Computed values

r²SCAN+rVV10 run on clean tungsten (110) surface, reaction Ta(NMe2)5 → Ta(NMe2)4* + NMe2* (Ta(NMe2)5 = pentakis(dimethylamido)tantalum) at a full inhibitor layer of butanethiol (bound by BuSH → C4H9* + S* + ½ H2; 2.7 per nm²), 1.48 nm² supercell (remark: an unconfirmed saddle; the inhibitors move aside, over an unknown barrier) finished: reacting Ta-N distance at the transition state = 3.01 Å, reacting N-W distance at the transition state = 2.34 Å